compound & space group & case & functional & remark & result \\
\hline
an extra Bi atom in amorphous La2O3 & - & charge +5, mean over cells' lowest sites & r2SCAN & this method missed its lab check; a learned potential made the glass; charge or spin leaves the guest in some cells & nearest-neighbor distance of Bi 2.07 angstrom \\
tantalum metal & Im$\bar{3}$m & Bi_Ta at a ⟨100⟩-type edge dislocation, b = ⟨100⟩, line direction ⟨011⟩, slip plane (011), defect spacing of 9.3 Å along the line & PBEsol & - & distance between Bi and its closest neighboring atom in the bulk 2.94 angstrom; Löwdin charge of Bi in the bulk -0.01 e \\